Simulation summary

CuPt (P4/mmm); MACE-MPA-0 (machine-learned potential) (remark: doubtful: the cell and its end members may not have kept one structure); mixing energy relative to Pt and Cu in the Fm-3m structure: -137.6 meV/atom